Computed values

Q: What does DFT-LDA give for In3AlO6 (R3) (-1.6% biaxial strain in the (0001) plane)?
A: The computed minimum vertical band gap is 1.614 eV.

Task: estimate the DFT (PBE) result for monoclinic BiMn2VO7 (Cm, #8) ((001) plane strained biaxially by +2%, remaining dimensions unchanged).
Answer: magnetic moment per atom 0.73 μ_B/atom

Q: What does rVV10 give for trigonal ordered MoS1.5Te0.5 (P3m1, #156) (under uniaxial strain of -0.5% in the [11-20] direction)?
A: The energy difference ΔE with respect to the unstrained lattice is 0.270 meV per atom and the uniaxial stress (tension positive) is -0.852 GPa.

Q: What does DFT (PBE) give for triclinic ordered AgIn0.5Al0.5O2 (P-1, #2) (ordered P-1 structure)?
A: The density ρ is 6.604 g/cc, the nearest-neighbor distance averaged over all atoms is 2.025 Å, the length of lattice vector a is 6.308 Å, the unit-cell parameter b is 6.508 Å and the cell parameter along the c axis is 8.198 Å.

Task: estimate the WC result for antifluorite magnesium stannide.
Answer: density of states N(E) averaged over approximately E_F ± 0.2 eV 0.084 states/eV per atom

Task: estimate the PET-OMat-S (machine-learned potential) result for monoclinic ordered Sn0.25Si0.5Ge0.25O2 (C2, #5) (under uniaxial strain of +3.6% in the [010] direction).
Answer: frequency of the lowest Γ-point optical mode (negative values denote imaginary frequencies) 70.31 1/cm

Task: estimate the DFT (PBE) result for orthorhombic WGeO4 (Pnna, #52) ((010) in-plane biaxial strain of +1%).
Answer: electron effective mass 1.88 m0

Task: estimate the DFT (PBE) result for Al2InGaO6 (P-3m1).
Answer: atomic volume 10.5 Å³/atom

Q: What does r2SCAN+rVV10 give for triclinic NiZnO2 (P1, #1)?
A: The maximum local spin moment is 1.579 μ_B.

Q: What does DFT (PBEsol) give for a 2D sheet of LiO4I?
A: The VBM depth below vacuum is 8.51 eV.

Task: estimate the B3LYP result for tetragonal Al3As2Sb (I-4m2, #119).
Answer: computed E_g 2.44 eV

Q: What does GLLB-SC give for hexagonal lithium iodide ((0001) in-plane biaxial strain of -2.25%)?
A: The orientationally averaged effective hole mass (harmonic average) is 0.977 m0.